According to DFT (PBEsol), MoIrAu in P21/m has a density of states within about 0.2 eV of the Fermi energy of 0.639 states/eV per atom, a modulus of rigidity (Hill average) of 101.0 GPa, an E_Hill of 270.8 GPa, a Hill-averaged Poisson ratio of 0.341, a v_L (polycrystal) of 4.863 km/s and a polycrystalline shear wave velocity of 2.391 km/s.
At the DFT (PBEsol) level, PbMoF6 in R-3 shows a net spin moment of 0.25 μB per atom.
According to LMBJ, Ca2ZrTiN4 in P4mm has a reciprocal of the direction-averaged inverse hole effective mass of 0.710 m_e.
At the DSH level, NaHS in Aem2 (on the lattice of AgHS) shows a calculated VBM–CBM gap of 6.04 eV.
At the HSE06 hybrid DFT level, NbV4Ni in F-43m (remark: doubtful: it includes the strain energy of another functional's geometry) shows an enthalpy of formation of 0.21 eV per atom.
At the HSE06 hybrid DFT level, NiPtSi4 in P21212 (remark: without LO-TO splitting) shows an ω_max(Γ) of 458 cm⁻¹.
According to DFT-LDA, RuGaF6 in R-3 has a maximum spin magnetic moment on a single atom of 0.805 Bohr magnetons.
At the DFT (PBEsol) level, BeSe2 in Pnnm (at 4 GPa) shows a V/N of 16.4 Å³ per atom.